Computed values

Crystal, Space group, Method, Remark, Result
Au₃SO₄F, P4̄3m, PBEsol, -, density of states within about 0.2 eV of the Fermi level 0.424 states/eV per atom
YMn₂Ga₂, I4/mmm, PBEsol, not the ground state, density of states within about 0.2 eV of the Fermi level 0.848 states/eV per atom; spin polarisation near the Fermi level -30.51 %; largest spin moment on one atom 2.477 μB; magnetocrystalline anisotropy (positive for an easy axis) 0.170 meV/atom; magnetocrystalline anisotropy per volume (positive for an easy axis) 1.641 MJ/m³; orbital moment of the most magnetic element 0.015 μB